DFT results

crystal; system; theory; remark; result
gas-phase reaction CaEt2 → CaEt + Et; -; CCSD(T)//PBE0-D3(BJ); not checked against measurements; bond dissociation enthalpy, ΔH_298 183.7 kJ/mol
gas-phase reaction TeMe(OSiMe3) → TeMe + OSiMe3; -; CCSD(T)//PBE0-D3(BJ); "not checked against measurements; spin-orbit coupling is treated only roughly"; bond dissociation enthalpy, ΔH_298 277.3 kJ/mol
gas-phase reaction SnMe3(OH) → SnMe2(OH) + Me; -; ωB97M(2)//PBE0-D3(BJ); -; bond dissociation enthalpy, ΔH_298 293.3 kJ/mol
gas-phase reaction PbBr2 → PbBr + Br; -; ωB97M-V//PBE0-D3(BJ); spin-orbit coupling is treated only roughly; "bond dissociation enthalpy, ΔH_298 263.6 kJ/mol; ΔG_rxn at 298 K and 1 bar 230 kJ/mol; ΔG_rxn at 500 K and 1 bar 206 kJ/mol; ΔG_rxn at 700 K and 1 bar 182 kJ/mol"
gas-phase reaction BMe2F → BMe2 + F; -; PBE0-D3(BJ); not checked against measurements; "bond dissociation enthalpy, ΔH_298 689.0 kJ/mol; reaction entropy at 298 K and 1 bar 145 J/(mol K)"
gas-phase reaction ZrEt(OMe)3 → ZrEt(OMe)2 + OMe; -; r2SCAN-D4//PBE0-D3(BJ); not checked against measurements; bond dissociation enthalpy, ΔH_298 462.3 kJ/mol
gas-phase reaction IrCp(chd) → Ir(chd) + Cp; chd: 1,3-cyclohexadiene; r2SCAN-D4//PBE0-D3(BJ); not checked against measurements; bond dissociation enthalpy, ΔH_298 496.8 kJ/mol
gas-phase reaction Cd(NEt2)2 → Cd(NEt2) + NEt2; -; ωB97M(2)//PBE0-D3(BJ); not checked against measurements; bond dissociation enthalpy, ΔH_298 242.8 kJ/mol
gas-phase reaction SeMe(NiPr2) → SeMe + NiPr2; -; ωB97M(2)//PBE0-D3(BJ); not checked against measurements; bond dissociation enthalpy, ΔH_298 202.5 kJ/mol
the gas-phase reaction NbO(OEt)3 → NbO(OEt)2 + OEt; -; ωB97M-V//PBE0-D3(BJ); not checked against measurements; "bond dissociation enthalpy, ΔH_298 439.6 kJ/mol; ΔG_rxn at 298 K and 1 bar 384 kJ/mol; ΔG_rxn at 500 K and 1 bar 344 kJ/mol; ΔG_rxn at 700 K and 1 bar 304 kJ/mol"
gas-phase reaction Hf(MeCp)(OMe)3 → Hf(MeCp)(OMe)2 + OMe; -; r2SCAN-D4//PBE0-D3(BJ); not checked against measurements; bond dissociation enthalpy, ΔH_298 442.5 kJ/mol
the gas-phase reaction CrO2(NEtMe)2 → CrO2(NEtMe) + NEtMe; -; ωB97M(2)//PBE0-D3(BJ); "not checked against measurements; far from the other functionals"; bond dissociation enthalpy, ΔH_298 286.7 kJ/mol
gas-phase reaction AsFCl2 → AsCl2 + F; -; ωB97M-V//PBE0-D3(BJ); -; "bond dissociation enthalpy, ΔH_298 438.6 kJ/mol; ΔG_rxn at 298 K and 1 bar 398 kJ/mol; ΔG_rxn at 500 K and 1 bar 371 kJ/mol; ΔG_rxn at 700 K and 1 bar 343 kJ/mol"
gas-phase reaction SiH3(NSi2H6) → SiH3 + NSi2H6; NSi2H6: disilylamido; PBE0-D3(BJ); not checked against measurements; "bond dissociation enthalpy, ΔH_298 435.5 kJ/mol; reaction entropy at 298 K and 1 bar 182 J/(mol K)"
gas-phase reaction WOCl4(NH3) → WOCl4 + NH3; -; PBE0-D3(BJ); this method missed its lab check; "bond dissociation enthalpy, ΔH_298 90.9 kJ/mol; reaction entropy at 298 K and 1 bar 126 J/(mol K)"
gas-phase reaction Sb(iPr)Cl2 → SbCl2 + iPr; -; ωB97M(2)//PBE0-D3(BJ); -; bond dissociation enthalpy, ΔH_298 234.9 kJ/mol
gas-phase reaction LaCp2(hmds) → LaCp2 + hmds; hmds: bis(trimethylsilyl)amido; ωB97M-V//PBE0-D3(BJ); not checked against measurements; "bond dissociation enthalpy, ΔH_298 481.1 kJ/mol; ΔG_rxn at 298 K and 1 bar 418 kJ/mol; ΔG_rxn at 500 K and 1 bar 372 kJ/mol; ΔG_rxn at 700 K and 1 bar 326 kJ/mol"
gas-phase reaction InH2(iPr) → InH2 + iPr; -; ωB97M-V//PBE0-D3(BJ); not checked against measurements; "bond dissociation enthalpy, ΔH_298 228.0 kJ/mol; ΔG_rxn at 298 K and 1 bar 179 kJ/mol; ΔG_rxn at 500 K and 1 bar 146 kJ/mol; ΔG_rxn at 700 K and 1 bar 113 kJ/mol"
gas-phase reaction Cr(CO)5(NMe3) → Cr(CO)4(NMe3) + CO; -; CCSD(T)//PBE0-D3(BJ); the program warned about an electronic state; bond dissociation enthalpy, ΔH_298 141.7 kJ/mol
gas-phase reaction Li(OAc) → Li + OAc; -; r2SCAN-D4//PBE0-D3(BJ); not checked against measurements; bond dissociation enthalpy, ΔH_298 466.4 kJ/mol
the gas-phase reaction Zr(NCO)(OMe)3 → Zr(OMe)3 + NCO; -; r2SCAN-D4//PBE0-D3(BJ); not checked against measurements; bond dissociation enthalpy, ΔH_298 492.7 kJ/mol
gas-phase reaction MgCp2(NH3) → MgCp2 + NH3; -; CCSD(T)//PBE0-D3(BJ); not checked against measurements; bond dissociation enthalpy, ΔH_298 33.6 kJ/mol
gas-phase reaction ZrCl4(py) → ZrCl4 + pyridine; py: pyridine; PBE0-D3(BJ); not checked against measurements; "bond dissociation enthalpy, ΔH_298 91.5 kJ/mol; reaction entropy at 298 K and 1 bar 152 J/(mol K)"
the gas-phase reaction BCl3(AsH3) → BCl3 + AsH3; -; PBE0-D3(BJ); this method missed its lab check; "bond dissociation enthalpy, ΔH_298 5.9 kJ/mol; reaction entropy at 298 K and 1 bar 142 J/(mol K)"
gas-phase reaction BH2(vinyl) → BH2 + vinyl; -; PBE0-D3(BJ); not checked against measurements; "bond dissociation enthalpy, ΔH_298 481.8 kJ/mol; reaction entropy at 298 K and 1 bar 163 J/(mol K)"
gas-phase reaction COF2 → CF2 + O; -; CCSD(T)//PBE0-D3(BJ); not checked against measurements; bond dissociation enthalpy, ΔH_298 648.9 kJ/mol
gas-phase reaction GaMe2(SiMe3) → GaMe2 + SiMe3; -; ωB97M-V//PBE0-D3(BJ); not checked against measurements; "bond dissociation enthalpy, ΔH_298 287.1 kJ/mol; ΔG_rxn at 298 K and 1 bar 242 kJ/mol; ΔG_rxn at 500 K and 1 bar 210 kJ/mol; ΔG_rxn at 700 K and 1 bar 178 kJ/mol"
the gas-phase reaction BMe2(NEt2) → BMe2 + NEt2; -; ωB97M-V//PBE0-D3(BJ); not checked against measurements; "bond dissociation enthalpy, ΔH_298 517.3 kJ/mol; ΔG_rxn at 298 K and 1 bar 457 kJ/mol; ΔG_rxn at 500 K and 1 bar 416 kJ/mol; ΔG_rxn at 700 K and 1 bar 374 kJ/mol"
gas-phase reaction GaCl2(OtBu) → GaCl2 + OtBu; -; r2SCAN-D4//PBE0-D3(BJ); not checked against measurements; bond dissociation enthalpy, ΔH_298 342.5 kJ/mol
gas-phase reaction Ru(CO)3(tBu-dad) → Ru(CO)2(tBu-dad) + CO; tBu-dad: 1,4-di-tert-butyl-1,4-diazabutadiene; PBE0-D3(BJ); "this method missed its lab check; the functionals disagree widely; a ground state's spin is unsure"; "bond dissociation enthalpy, ΔH_298 154.5 kJ/mol; reaction entropy at 298 K and 1 bar 166 J/(mol K)"
gas-phase reaction Zr(NMe2)3(NiPr2) → Zr(NMe2)3 + NiPr2; -; PBE0-D3(BJ); not checked against measurements; "bond dissociation enthalpy, ΔH_298 354.3 kJ/mol; reaction entropy at 298 K and 1 bar 202 J/(mol K)"
gas-phase reaction WF → W + F; -; PBE0-D3(BJ); a ground state's spin is unsure; "bond dissociation enthalpy, ΔH_298 504.7 kJ/mol; reaction entropy at 298 K and 1 bar 94 J/(mol K)"